First-principles data

[HISS] LaIr2GaGe in P4/nmm: mean density of states in a window of roughly ±0.2 eV centred on E_F = 0.452 states/eV per atom